DFT results

Compound, Space group, Method, Formation energy from the elements [eV per atom]
RbInSe2, I4/mcm, r²SCAN+rVV10, -1.11
La2GeI2, P-3m1, PBE, -1.30
Ti3LaSrRbO9, Cm, r²SCAN, -3.35
C15 Pt2Na, Fd-3m, PBE, -0.36
CrOBr, Pmmn, r²SCAN+rVV10, -1.80
Ca2PbMoO6, Pc, r²SCAN, -2.50
Ba2NO6H3, P-62m, r²SCAN, -1.67
Li2SbAs, P212121, r²SCAN, -0.51
InScCu2O4, R-3m, HSE06, -1.87
LuThO3Br, P4/nmm, optB86b-vdW, -3.50
CaBe2Ge2-type Ni2NdAs2, -, r²SCAN, -0.90
PtLi2P, P63/mmc, r²SCAN, -0.80